* (001)-oriented polar orthorhombic Hf0.5Zr0.5O2 (space group Pca2_1) between short-circuited (110)-oriented tungsten electrodes, 8 cation planes thick, ordered alloy, bcc W strained to fit the film, abrupt single-domain model, polarization counted from cubic fluorite, with Nb in place of the metal of the electrode's first plane at its top interface, polarized toward the top interface: TASK on r²SCAN+rVV10 geometries (remark: the same calculation in HSE06 missed its lab check) Φ_n (P pointing away from the interface) 1.76 eV, electron Schottky barrier height with polarization pointing toward the interface 1.45 eV, hole barrier Φ_h at the interface with negative bound polarization charge 3.59 eV, E_F − E_V at the interface that the polarisation points towards 3.91 eV
* Mo(110)/w-Al0.67Sc0.33N(0001)/Mo(110) capacitor in short circuit, 8 cation planes thick, ordered alloy with zigzag chains of the rarer cation, bcc Mo strained to fit the film, abrupt single-domain model, with Ta in place of the metal of the electrode's first plane at its top interface, polarized away from the top interface: PBEsol on r²SCAN+rVV10 geometries (remark: the same calculation in HSE06 missed its lab check) Φ_n (P pointing away from the interface) 0.56 eV, electron Schottky barrier height with polarization pointing toward the interface 1.21 eV, hole barrier Φ_h at the interface with negative bound polarization charge 2.32 eV, E_F − E_V at the interface that the polarisation points towards 1.67 eV